| formula | space group | case | theory | remark | specific surface energy [J/m2] |
|---|---|---|---|---|---|
| AuAlO2 | R-3m | (01-15) surface | r²SCAN | - | 1.30 |
| AsLa₇O₄₈Sb₈Ti₈ | P1 | (001)-oriented surface | r²SCAN | may be polar | 1.34 |
| Al₁₀Cu₂La | Fmmm | (011)-oriented surface | r²SCAN | - | 0.92 |
| Hf₅Sn₃ | P6₃/mcm | (10-11)-oriented surface | r²SCAN | - | 1.71 |
| Mo₂RuTi₂ | I4/mmm | (001)-oriented surface | r²SCAN | - | 2.93 |
| sodium yttrium orthosilicate | Pnma | (120)-oriented surface | r²SCAN | - | 1.11 |
| Bi₈In₂IrO₂₈RhTa₄ | P1 | (010)-oriented surface | r²SCAN | - | 0.84 |
| ZrN | P63/mmc | (10-12) surface | r²SCAN | - | 2.07 |
| tungsten(VI) oxide | Pbcm | (001)-oriented surface | r²SCAN | - | 1.98 |
| Ag₂CuS₄Sb | I-42m | (110)-oriented surface | r²SCAN | - | 0.33 |
| AsB₄P₃ | I-42m | (110)-oriented surface | r²SCAN | - | 1.95 |
| Zr2GaSb3 | P-4m2 | (001) surface | r²SCAN | - | 0.78 |
| CPTa₂ | P6₃/mmc | (20-21)-oriented surface | r²SCAN | - | 2.15 |
| GdGa23B8N32 | P1 | (12-1) surface | r²SCAN | - | 1.57 |
| LiNiIn2 | Fm-3m | (110) surface, no spin | r2SCAN+rVV10 | - | 0.96 |
| Ge₂Ir₂Lu | P4/nmm | (001)-oriented surface | r²SCAN | perhaps lowered by a distortion | 1.55 |
| MgZrAl2 | P4/mmm | (212) surface | r²SCAN | - | 1.63 |
| GdFeIn12Se21 | P1 | (011) surface | r2SCAN+rVV10 | may be polar | 0.48 |
| MnFe3N4 | P-4m2 | (203) surface | r²SCAN | - | 1.47 |
| La4In2Se7 | P21/m | (001) surface | r2SCAN+rVV10 | - | 0.12 |
| AsBiO₃ | P-1 | (01-1)-oriented surface | r²SCAN | - | 0.27 |
| AsCo₃GaSiTa₃ | P2₁2₁2₁ | (121)-oriented surface, spin-restricted | r²SCAN | - | 2.42 |
| Li₁₃N₁₂Zn₁₁ | P3m1 | (0001)-oriented surface | r²SCAN | - | 0.81 |
| Pt2ThO6 | P-31m | (0001) surface | r²SCAN | may be polar | 3.19 |